Simulation summary

[r2SCAN+rVV10 with HSE06 band edges] AgCu2NbSe4 (space group P-42m), point defect Mg_Cu (remark: further charges may be stable): transition level above valence band (0/-1) = 1.89 eV, transition level below conduction band (0/-1) = 0.13 eV
[HSE] In2S3 (space group I41/amd), Fe on In's site, site 16h at 0 0.02 0.67: transition level above valence band (0/-1) = 1.19 eV, transition level below conduction band (0/-1) = 0.67 eV
[r2SCAN with HSE06 band edges] scheelite-type LuVO4, point defect Vac_V: transition level above valence band (+2/+1) = 1.37 eV
[HSE] stannite Cu2CdSnS4, point defect F_S: transition level above valence band (+1/-1) = 0.93 eV, transition level below conduction band (+1/-1) = 0.28 eV
[r2SCAN with HSE06 band edges] ordered Hg0.5Cd0.25Zn0.25S (space group I-42m), point defect V_Hg: transition level above valence band (0/-2) = 0.68 eV, transition level below conduction band (0/-2) = 0.68 eV
[r2SCAN with HSE06 band edges] tetragonal BaTiO3, point defect Nb_Ti (remark: further charges may be stable; By its imaginary polar vibration the perfect crystal would distort at 0 K, and these numbers are for the undistorted form): transition level above valence band (+1/0) = 3.31 eV
[r2SCAN with HSE06 band edges] double perovskite Sr2YTaO6, point defect V_Sr: transition level above valence band (+2/+1) = 0.05 eV, transition level below conduction band (+2/+1) = 5.42 eV
[HSE] β-Si3N4 (space group P6_3/m), point defect Gd_Si (remark: 4f levels left out): transition level above valence band (0/-1) = 0.90 eV, transition level below conduction band (0/-1) = 4.87 eV